First-principles data

Formula & Space group & Method & Result \\
\hline
Fe1 Mn5 O24 P6 & P1, no. 1 & r2SCAN+U & calculated band gap 0.8 eV \\
Ca1 Cu1 P1 & I4$_{1}$md, no. 109 & DFT (r2SCAN) & volume 18 Å³ per atom \\
Ba1 Hf2 N3 & Immm, no. 71 & DFT (r2SCAN) & interband ε$_{2}$ at 3 eV 3.3; interband ε$_{2}$ at 5 eV 6.4 \\
MnAl10 & Fd-3m & DFT (r2SCAN) & magnetic moment 0.2 μB/atom \\
SnVSbO6 & P-31c & r2SCAN+U & magnetic moment 0.0 μB/atom \\
K2 S5 Sn2 & C2/c, no. 15 & r2SCAN+rVV10 & C$_{44}$ 17.7 GPa; C$_{55}$ 20.7 GPa; C$_{66}$ 23.6 GPa; C$_{15}$ 0.2 GPa; C$_{25}$ 1.1 GPa; C$_{35}$ 0.7 GPa \\
Ir1 S4 U1 & P2/m, no. 10 & r2SCAN+rVV10 & electron effective mass along b 3.9 m_e \\
Mn3 Pd1 Pt4 & Cmmm, no. 65 & DFT (r2SCAN) & volume 15 Å³ per atom \\
Al1 Ga2 Pt1 & Cmcm, no. 63 & DFT (r2SCAN) & Pt 5d PDOS at E$_{F}$ (states/eV/Pt atom) 0.14; Ga 4s PDOS at E$_{F}$ (states/eV/Ga atom) 0.043; Ga 4p PDOS at E$_{F}$ (states/eV/Ga atom) 0.23; Al 3p PDOS at E$_{F}$ (states/eV/Al atom) 0.18 \\
BaIrAl2 & R3m & DFT (r2SCAN) & plasma frequency 4.16 eV; √⟨v_F²⟩ 6.44 ×10⁵ m/s; resistivity–mean free path product (ρλ) 19.4 ×10⁻¹⁶ Ω m²; smallest principal plasma frequency 1.81 eV; maximum plasma frequency 4.93 eV; ρ$_{0λ}$ along the best axis 14.0 ×10⁻¹⁶ Ω m² \\
A-site-ordered perovskite YCu$_{3}$Co$_{4}$O$_{12}$ & - & r2SCAN+U & splitting of the top two valence bands 0.00 eV \\
La1 Pd1 & Pnma, no. 62 & DFT (r2SCAN) & color coordinate L* 77; a* coordinate in CIELAB color space 2; CIE b* 12; chroma C* 12 \\